First-principles data

We ran rev-vdW-DF2//r2SCAN+rVV10 on the reaction Zr* + F* + H2(g) → ZrH* + HF(g) at a top Zr atom (originally bonded to 6 F) on a-ZrF4 (cell area 1.39 nm²) (remark: not checked against measurements; one site of one small amorphous model) and found that its ΔE_uptake of the ligand is 1.93 eV.

We ran rev-vdW-DF2//r2SCAN+rVV10 on the reaction Zr(SCH3)2* + CH3SH(g) → Zr(SCH3)3* + H* (on O) at a top Zr atom (originally bonded to 6 O) on unmodified (-111) face of monoclinic-phase ZrO2 (cell area 1.33 nm²) (remark: not checked against measurements; a state may be metastable) and found that its ΔE_uptake of the ligand is 0.25 eV.

When the reaction Al* + DME(g) → Al(DME)* (DME = 1,2-dimethoxyethane) at a top Al atom (originally bonded to 6 F) on 6-coordinate surface site on α-AlF3(01-12) (cell area 1.92 nm²) is calculated with HSE06-D3(BJ)//r2SCAN+rVV10 (remark: not checked against measurements), the ΔE_uptake of the ligand is -2.39 eV.

When the reaction SnBr2* + F* + HBr(g) → SnBr3* + HF(g) at a top Sn atom (originally bonded to 6 F) on SnF4(001) (1.65 nm² cell) is calculated with rev-vdW-DF2//r2SCAN+rVV10 (remark: not checked against measurements; a state may be metastable), the ΔE_uptake of the ligand is 0.06 eV.